Calculated properties

According to r²SCAN, Cu2In4SbPSe4 (space group C222) (on the lattice of Cu2In4SbPTe4) has a mean distance to the closest neighbouring atom of 2.643 Å and a mean distance d_avg of the 4 nearest atoms from the Se site of 2.671 Å.

According to r²SCAN, MgCd2HgS4 (space group I-42m) (+1% biaxial strain in the (001) plane, other dimensions held) has a mean distance to the closest neighbouring atom of 2.505 Å, a shortest Hg–neighbor distance in the first coordination shell of 2.590 Å and a largest Hg–ligand distance in the first coordination shell of 2.590 Å.

At the r²SCAN level, Zn2GeSiSbP3 (space group P1) (on the lattice of Zn2SnSiSbP3) shows a mean distance to the closest neighbouring atom of 2.381 Å and a mean distance d_avg of the 4 nearest atoms from the Ge site of 2.463 Å.

At the r²SCAN level, In4AlAs4Sb (space group R3m) (+0.75% shear strain between [1-100] and [11-20]) shows a mean distance to the closest neighbouring atom of 2.608 Å, a shortest In–neighbor distance in the first coordination shell of 2.642 Å and a largest In–ligand distance in the first coordination shell of 2.835 Å.

At the r²SCAN level, YTi2InC (space group P4/mmm) (on the lattice of ScTi2InC) shows a mean distance to the closest neighbouring atom of 2.329 Å and a mean distance d_avg of the 2 nearest atoms from the Y site of 2.235 Å.

According to r²SCAN, SiO2 (space group Ibam) (-3.6% biaxial strain in the (010) plane, other dimensions held) has a mean distance to the closest neighbouring atom of 1.601 Å, a shortest Si–neighbor distance in the first coordination shell of 1.596 Å and a largest Si–ligand distance in the first coordination shell of 1.625 Å.

At the r²SCAN level, MgHg2O3 (space group P-3m1) (on the lattice of MgCd2O3) shows a mean distance to the closest neighbouring atom of 2.236 Å and a mean distance d_avg of the 6 nearest atoms from the Hg site of 2.376 Å.

At the r²SCAN level, Ga4As2BiP (space group I-4) (+1.6% biaxial strain in the (110) plane, other dimensions held) shows a mean distance to the closest neighbouring atom of 2.478 Å, a shortest Ga–neighbor distance in the first coordination shell of 2.425 Å and a largest Ga–ligand distance in the first coordination shell of 2.696 Å.

At the r²SCAN level, MgLaCuZn (space group F-43m) (on the lattice of MgScCuZn) shows a mean distance to the closest neighbouring atom of 2.787 Å and a mean distance d_avg of the 8 nearest atoms from the La site of 2.787 Å.

At the r²SCAN level, CsCl-type CoAl (+1.2% shear strain between [110] and [001]) shows a mean distance to the closest neighbouring atom of 2.431 Å, a shortest Al–neighbor distance in the first coordination shell of 2.431 Å and a largest Al–ligand distance in the first coordination shell of 2.459 Å.

At the HSE level, PbSr3S4 (space group P4/mmm) (on the lattice of BaSr3S4) shows a mean distance to the closest neighbouring atom of 3.052 Å and a mean distance d_avg of the 6 nearest atoms from the Pb site of 3.068 Å.

According to r²SCAN, Pb2Hg2SeTe3 (space group R-3m) (on the lattice of Pb2Sn2SeTe3) has a mean distance to the closest neighbouring atom of 3.151 Å and a mean distance d_avg of the 6 nearest atoms from the Hg site of 3.090 Å.

According to r2SCAN+D3(BJ), TiSn2S3Se3 (space group P3m1) (on the lattice of ZrSn2S3Se3) has a mean distance to the closest neighbouring atom of 2.592 Å and a mean distance d_avg of the 6 nearest atoms from the Ti site of 2.548 Å.

According to r²SCAN, Cs2O (space group Fm-3m) (on the lattice of Rb2O) has a mean distance to the closest neighbouring atom of 2.927 Å and a mean distance d_avg of the 4 nearest atoms from the Cs site of 2.927 Å.

According to r²SCAN, PbGeSi (space group C2/m) (on the lattice of SnGeSi) has a mean distance to the closest neighbouring atom of 2.452 Å and a mean distance d_avg of the 4 nearest atoms from the Pb site of 2.708 Å.

According to r²SCAN, In5GaAl2O12 (space group P1) (+3% biaxial strain in the (100) plane, other dimensions held) has a mean distance to the closest neighbouring atom of 1.993 Å, a shortest O–neighbor distance in the first coordination shell of 1.894 Å and a largest O–ligand distance in the first coordination shell of 2.449 Å.

At the r²SCAN level, MnRh2Ga (space group Fm-3m) (+1.5% uniaxial strain along [001], other dimensions held) shows a mean distance to the closest neighbouring atom of 2.620 Å, a shortest Mn–neighbor distance in the first coordination shell of 2.620 Å and a largest Mn–ligand distance in the first coordination shell of 2.620 Å.

According to r²SCAN, Sc4As3S (space group Cmmm) (+2% biaxial strain in the (001) plane, other dimensions held) has a mean distance to the closest neighbouring atom of 2.733 Å, a shortest Sc–neighbor distance in the first coordination shell of 2.728 Å and a largest Sc–ligand distance in the first coordination shell of 2.767 Å.

According to HSE, Al4N3P (space group Cm) (+1.5% shear strain between [010] and [100]) has a mean distance to the closest neighbouring atom of 1.954 Å, a shortest P–neighbor distance in the first coordination shell of 2.187 Å and a largest P–ligand distance in the first coordination shell of 2.230 Å.

According to r²SCAN, TiAgCuSn (space group F-43m) (on the lattice of TiRhCuSn) has a mean distance to the closest neighbouring atom of 2.714 Å and a mean distance d_avg of the 8 nearest atoms from the Ag site of 2.714 Å.

At the r²SCAN level, Nb2SiC (space group P63/mmc) (on the lattice of Nb2GaC) shows a mean distance to the closest neighbouring atom of 2.356 Å and a mean distance d_avg of the 12 nearest atoms from the Si site of 2.963 Å.

According to r²SCAN, MoSnS3Se (space group C2/m) (on the lattice of ZrSnS3Se) has a mean distance to the closest neighbouring atom of 2.479 Å and a mean distance d_avg of the 6 nearest atoms from the Mo site of 2.498 Å.

At the r²SCAN level, RbN3 (space group I4/mcm) (on the lattice of KN3) shows a mean distance to the closest neighbouring atom of 1.618 Å and a mean distance d_avg of the 8 nearest atoms from the Rb site of 2.948 Å.

According to r²SCAN, rocksalt MgSe (space group Fm-3m) (+3.6% uniaxial strain along [001], other dimensions held) has a mean distance to the closest neighbouring atom of 2.736 Å, a shortest Se–neighbor distance in the first coordination shell of 2.736 Å and a largest Se–ligand distance in the first coordination shell of 2.835 Å.